{"formula": "gallium nitride", "case": "Be_Ga–P_N center, charge 0, Cs symmetry, local vibrational mode: the 2nd highest of 6, mostly of atoms other than the defect's Be, in a phonon gap", "xc": "DFT (r2SCAN)", "kinetic energy distribution (KED) fraction for one phosphorus atom 2.22 Å from the defect's beryllium": 0.66, "fraction of the mode's kinetic energy on a nearby Ga atom (larger contribution of 2 such atoms)": 0.12, "mode kinetic energy fraction on the smaller contributor of 2 nearby Ga atoms": 0.06, "mode kinetic energy fraction on N at 1.74 Å from the defect's Be": 0.04, "mode kinetic energy fraction on N at 1.73 Å from the defect's Be": 0.02}